Computed values

Ca2RhNi3Sb4 (P-4m2, no. 115), Sb(Ca)⁰, 30-atom cell by HSE12 → average DOS within approximately ±0.4 eV of the Fermi level 0.362 states/eV per atom
TaWN2 (Cmc21), (110) surface, 12.2 Å film by r2SCAN+SOC → WF 3.89 eV
Ti4VPd3 (P4/mmm, no. 123), (110) surface plane, 4.1 Å film by GGA-PBEsol → WF 4.05 eV
Nb7Ru6B8 (P6/m, no. 175) by optB88-vdW → average DOS within approximately ±0.4 eV of the Fermi level 0.407 states/eV per atom
Si8CGe7 (Pmm2, no. 25), Ga(Si) (site 4 of 6), 1 in 16 by r2SCAN+rVV10 → calculated energy gap between occupied and unoccupied states 0.000 eV
K2MnH6 (Fm-3m, no. 225), (110) surface plane, 8.6 Å film by HSE → calculated energy band gap 4.12 eV
Pd2Ge (I4/mmm), (100) surface, 13.9 Å film by r2SCAN+rVV10 → average DOS within approximately ±0.2 eV of the Fermi level 0.401 states/eV per atom
CrSi2-type TaGe2, (0001) surface plane, 6.7 Å film by r²SCAN → nearest-neighbor distance averaged over all atoms 2.626 angstrom, film thickness (nucleus to nucleus) 4.854 angstrom, shortest nearest-neighbor distance 2.563 angstrom
Pb3CdSn2Se6 (P1, no. 1), Bi(Pb) (site 1 of 3), 1 in 6 by HSE (remark: doubtful: it includes the strain energy of another functional's geometry) → substitution energy E_sub 1.19 eV
V2RuIrRh8 (C2/m, no. 12) by optPBE-vdW → mean atomic volume 14.0 Å³/atom
BaAg2ZnF8 (P-1, no. 2), v(Ag)⁰, 36-atom cell by r²SCAN → average nearest-neighbor outward relaxation at the defect site 0.656 angstrom, maximum host-atom displacement Δr_max 1.885 angstrom
CsAgAu2Se2 (C2/m, no. 12), Au(Cs)⁰, 36-atom cell, from the pure elements by GGA-PBEsol → E_form 3.91 eV
ZrNbW2N4 (P-6m2), (11-20) surface, 7.3 Å film by r²SCAN → average DOS within approximately ±0.2 eV of the Fermi level 0.496 states/eV per atom
Ti3NbCo2 (P4/mmm, no. 123) by GGA-PBEsol → mean atomic volume 14.1 Å³/atom
BaWO4 (C2/c), Pt substituting for W, 1 in 4 by r²SCAN → substitution energy E_sub 11.07 eV
CsTmS2 (R-3m, no. 166), (11-20) surface plane, 4.0 Å film by HSE → E_vac − E_VBM 5.65 eV